HgPb$_{5}$Te$_{6}$ (#12), neutral vacant Te site (site 2 of 2), 36-atom cell, chemical potentials of the pure elements by hybrid DFT (HSE06) (remark: doubtful: it includes the strain energy of another functional's geometry) => defect formation energy 1.69 eV
ordered Cd$_{0.5}$Zn$_{0.5}$S$_{0.75}$Te$_{0.25}$ (#6), neutral Zn antisite on the Cd site (next to 3 S and 1 Te), 32-atom cell, chemical potentials of the pure elements by DFT (r2SCAN) => defect formation energy -0.27 eV
Al$_{4}$AgPt$_{3}$Sr$_{2}$ (#115), neutral vacant Al site (site 2 of 3), 30-atom cell, chemical potentials of the pure elements by OFR2 (remark: doubtful: it includes the strain energy of another functional's geometry) => defect formation energy 2.09 eV
ordered In$_{0.5}$Ga$_{0.5}$P$_{0.75}$Sb$_{0.25}$ (#1), neutral In antisite on the P site (next to 1 Ga and 3 In), 32-atom cell, chemical potentials of the pure elements by r2SCAN+D3(BJ) => defect formation energy 2.56 eV
Ni$_{3}$Ta (#223), neutral Ta antisite on the Ni site, 32-atom host supercell, Ni-rich regime by optPBE-vdW (remark: doubtful: it includes the strain energy of another functional's geometry) => defect formation energy 2.93 eV
ε-Fe$_{3}$C, neutral interstitial B, 24-atom cell, chemical potentials of the pure elements by hybrid DFT (HSE06) (remark: doubtful: it includes the strain energy of another functional's geometry) => defect formation energy 1.87 eV
AgAu$_{4}$Pt (#36), neutral vacant Ag site, 36-atom cell, chemical potentials of the pure elements by DFT-PBEsol => defect formation energy 0.99 eV
Al$_{2}$Cu$_{3}$Ti$_{5}$ (#156), neutral Al antisite on the Ti site (site 4 of 5), 40-atom cell, chemical potentials of the pure elements by hybrid DFT (HSE06) (remark: doubtful: it includes the strain energy of another functional's geometry) => defect formation energy -1.05 eV
Ga$_{2}$Cu$_{2}$NiPdZr$_{2}$ (#115), neutral vacant Cu site (8-fold site), 32-atom cell, chemical potentials of the pure elements by hybrid DFT (HSE06) (remark: doubtful: it includes the strain energy of another functional's geometry) => defect formation energy 0.00 eV
Ni3AgCu4 (Pmm2), neutral Ni-on-Ag antisite, 32-atom cell, from the pure elements by r2SCAN+rVV10 (remark: doubtful: it includes the strain energy of another functional's geometry) => defect formation energy -0.28 eV
Ge8S3Te5 (Pm), neutral Ge-on-S antisite (site 1 of 3), 32-atom cell, from the pure elements by DFT-PBEsol => defect formation energy 1.38 eV
HfTi$_{2}$Ag$_{2}$S$_{6}$ (#162), neutral vacant S site, 33-atom cell, chemical potentials of the pure elements by DFT (r2SCAN) => defect formation energy 2.76 eV
Ga$_{3}$Sc$_{9}$O$_{2}$ (#164), neutral vacant Ga site (site 2 of 2), 28-atom cell, chemical potentials of the pure elements by hybrid DFT (HSE06) (remark: doubtful: it includes the strain energy of another functional's geometry) => defect formation energy 3.12 eV
Sc5Au4In (P4/mmm), neutral Sc-on-In antisite, 40-atom cell, from the pure elements by DFT (r2SCAN) => defect formation energy 0.99 eV
glaserite-type LuRb$_{3}$P$_{2}$O$_{8}$, neutral vacant Rb site (7-fold site), 42-atom cell, chemical potentials of the pure elements by hybrid DFT (HSE06) (remark: doubtful: it includes the strain energy of another functional's geometry) => defect formation energy 4.96 eV
Ir$_{6}$FeW (#123), neutral vacant W site, 32-atom cell, chemical potentials of the pure elements by MACE-MPA-0 (machine-learned potential) => defect formation energy 3.43 eV
Sr3SSe2 (Immm), neutral S vacancy, 30-atom cell, from the pure elements by DFT (r2SCAN) => defect formation energy 5.32 eV
Al$_{3}$ZnSc$_{3}$Ge$_{2}$ (#157), neutral interstitial Sc, 27-atom cell, chemical potentials of the pure elements by DFT (r2SCAN) => defect formation energy 3.63 eV
Cu$_{4}$AuLa (#216), neutral Au antisite on the Cu site, 24-atom cell, chemical potentials of the pure elements by WC (remark: doubtful: it includes the strain energy of another functional's geometry) => defect formation energy -0.52 eV
Sn$_{3}$Si$_{4}$ (#12), neutral Sn antisite on the Si site (site 4 of 4), 42-atom host supercell, Si-rich regime by DFT (r2SCAN) => defect formation energy -0.81 eV
SbTeBr (#12), neutral vacant Br site, 36-atom cell, chemical potentials of the pure elements by r2SCAN+D3(BJ) => defect formation energy 2.21 eV
Zn$_{2}$AuTi (#225), neutral vacant Zn site, 32-atom cell, chemical potentials of the pure elements by BLYP (remark: doubtful: it includes the strain energy of another functional's geometry) => defect formation energy 0.10 eV
Ag2MoBr6, neutral Ag-on-Mo antisite in a sheet, 36-atom cell, from the pure elements by DFT-PBEsol => defect formation energy 1.43 eV
ordered GeSb$_{2}$S$_{0.5}$Te$_{3.5}$ (#6), neutral interstitial Ge, 28-atom cell, chemical potentials of the pure elements by DFT (LDA) (remark: doubtful: it includes the strain energy of another functional's geometry) => defect formation energy 1.04 eV